Calculated properties

formula	space group	system	functional	remark	result
indium(III) chloride (InCl<sub>3</sub>)	-	nanosheet	HSE06	-	unit cell dimension a 6.510 Å; mean NN distance 2.534 Å; vertical distance between the top and bottom atoms 2.882 Å; mean separation ⟨d⟩ between indium and its 6 closest neighbors 2.534 Å
La2AlSi	Pmc21	Pb substituting for Si, 1 in 8	LDA	-	electronic density of states near the Fermi level (within about 0.4 eV) 0.910 states/eV per atom
Sn<sub>2</sub>Cs<sub>4</sub>BrCl<sub>3</sub>I<sub>4</sub>	No. 12	-	r²SCAN	-	average volume per atom 44 A^3/atom
zirconium copper germanide (ZrCuGe)	No. 139	gallium incorporated on the germanium sublattice, 25% Ga	SCAN+rVV10	-	electronic density of states near the Fermi level (within about 0.4 eV) 0.426 states/eV per atom
Sn<sub>4</sub>GeSe<sub>10</sub>	No. 12	nanosheet, 1 layer	LDA	-	computed lowest direct band-gap energy E<sub>dir</sub> 0.436 eV
perovskite CrInO<sub>3</sub>	-	-	PBEsol	not the ground state	E<sub>f</sub> -1.8 eV/atom
C40 titanium disilicide(0001) surface	-	6.5 Å film	LDA	-	electronic density of states near the Fermi level (within about 0.2 eV) 0.817 states/eV per atom
SnZn<sub>2</sub>GeS<sub>6</sub>	No. 146	-	PET-MAD-S 1.6+D3(BJ) (machine-learned potential)	-	E<sub>f</sub> -0.6 eV/atom
hexagonal YH<sub>3</sub>O<sub>3</sub>(0001) surface	No. 176	3.5 Å film	vdW-DF-cx	-	EA 1.2 eV
strontium platinum hydride (Sr<sub>2</sub>PtH<sub>4</sub>)	No. 139	silver incorporated on the platinum sublattice, 1 in 5	PBEsol	-	substitutional energy 1.4 eV
Pd-Zn-In compound Pd<sub>8</sub>ZnIn<sub>2</sub>	No. 12	-	PBEsol	-	average volume per atom 15 A^3/atom
sodium calcium cobalt hydride (NaCaCoH<sub>6</sub>)	No. 216	neutral sodium vacancy, 36-atom cell, from the pure elements	r²SCAN	-	ΔE<sub>f</sub> 3.8 eV
Ti-Mn-Rh compound TiMnRh<sub>2</sub>	No. 123	neutral titanium vacancy, 32-atom cell, from the pure elements	PBEsol	-	ΔE<sub>f</sub> 3.2 eV
potassium cadmium chloride (K<sub>2</sub>CdCl<sub>4</sub>)	No. 12	(1 0 0) slab, 22.9 Å film	HSE06	-	computed bandgap 5.0 eV
PtCu3	Pm-3m	Li substituting for Pt, 1 in 8	PET-OMat-S (machine-learned potential)	-	substitutional energy 0.3 eV
Ag-Cu compound Ag<sub>7</sub>Cu<sub>2</sub>	No. 148	-	PBEsol	-	electronic density of states near the Fermi level (within about 0.2 eV) 0.269 states/eV per atom